{"compound": "hexagonal TaSi2 (tantalum disilicide)", "space_group": "P6_222", "system": "oxygen atoms inserted at random interstitial positions, concentration of 5.8 per 100 host sites", "method": "PBEsol", "remark": "the interstitials may not be on their most stable site", "smallest nearest-neighbour separation between oxygen atoms [angstrom]": 2.32, "minimum interatomic distance r_min for O-Ta pairs [angstrom]": 2.03, "minimum interatomic distance r_min for O-Si pairs [angstrom]": 1.66, "smallest nearest-neighbour separation between tantalum atoms [angstrom]": 2.96, "minimum interatomic distance r_min for Ta-Si pairs [angstrom]": 2.47, "smallest nearest-neighbour separation between silicon atoms [angstrom]": 2.37}
{"compound": "tetragonal CuAl2 (copper dialuminide)", "space_group": "I4/mcm", "system": "oxygen atoms inserted at random interstitial positions, concentration of 6.2 per 100 host sites", "method": "PBEsol", "smallest nearest-neighbour separation between oxygen atoms [angstrom]": 4.36, "minimum interatomic distance r_min for O-Cu pairs [angstrom]": 3.04, "minimum interatomic distance r_min for O-Al pairs [angstrom]": 1.88, "smallest nearest-neighbour separation between copper atoms [angstrom]": 2.35, "minimum interatomic distance r_min for Cu-Al pairs [angstrom]": 2.45, "smallest nearest-neighbour separation between aluminum atoms [angstrom]": 2.61}
{"compound": "cubic W (tungsten)", "space_group": "Im-3m", "system": "oxygen atoms inserted at random interstitial positions, concentration of 6.0 per 100 host sites", "method": "PBEsol", "smallest nearest-neighbour separation between oxygen atoms [angstrom]": 2.25, "minimum interatomic distance r_min for O-W pairs [angstrom]": 1.93, "smallest nearest-neighbour separation between tungsten atoms [angstrom]": 2.47}
{"compound": "TiSi2", "space_group": "Fddd", "system": "randomly placed interstitial O atoms, 2.9 per 100 lattice sites", "method": "PBEsol", "remark": "the interstitials may not be on their most stable site", "smallest nearest-neighbour separation between oxygen atoms [angstrom]": 2.56, "minimum interatomic distance r_min for O-Ti pairs [angstrom]": 2.16, "minimum interatomic distance r_min for O-Si pairs [angstrom]": 1.69, "smallest nearest-neighbour separation between titanium atoms [angstrom]": 3.05, "minimum interatomic distance r_min for Ti-Si pairs [angstrom]": 2.43, "smallest nearest-neighbour separation between silicon atoms [angstrom]": 2.31}